DFT results

Task: estimate the DFT-LDA result for monoclinic Ga3PAsSb [#8].
Answer: computed energy separation between the highest filled and lowest empty states 0.034 eV

Q: What does TM give for the neutral V_Fe defect in a sheet of Pd2FeO6 (36-site supercell, all Δμ = 0 relative to the elemental phases) (remark: doubtful: it includes the strain energy of another functional's geometry)?
A: The formation energy E_f is 6.48 eV.

Task: estimate the r²SCAN result for a (11-20) slab of rhombohedral PtMg4Si2 [#166] (4.4-Å-thick slab).
Answer: density of states N(E) averaged over approximately E_F ± 0.2 eV 0.415 states/eV per atom

Q: What does GGA-PBEsol give for a neutral Nb vacancy in TaNbCu2Al2 [Amm2] (36-atom cell) (remark: doubtful: the average over energy may be far from the value at the Fermi level itself, and can even change the other way)?
A: The density of states N(E) averaged over approximately E_F ± 0.4 eV is 0.601 states/eV per atom.

Q: What does r2SCAN+SOC give for a (110) slab of tetragonal Sn2InCu [#123] (4.5-Å-thick slab)?
A: The computed E_g is 0.00 eV.

Task: estimate the GGA-PBEsol result for the Al_Si defect (site 4 of 5) in tetragonal W4GeSi7 [#99] (1 out of 28).
Answer: density of states N(E) averaged over approximately E_F ± 0.4 eV 0.173 states/eV per atom

Q: What does r²SCAN give for Ti substituting for Gd in GdVO4 [I41/amd] (1 in 6)?
A: The total spin magnetic moment of the cell is 36 Bohr magnetons and the largest on-site spin moment is 6.934 Bohr magnetons.

Q: What does HISS+SOC give for the K_Cs defect in rhombohedral YbCsCl3 [#166] (1 out of 7)?
A: The computed maximum bandgap in the neighbourhood of the Fermi energy is 2.978 eV and the computed energy separation between the highest filled and lowest empty states is 2.978 eV.